We ran PET-OMat-S (machine-learned potential) on Re6InGeC2 in P4/mmm and found that its minimum optical phonon frequency ω_min at the Γ point (imaginary modes negative) is -118.1 cm-1.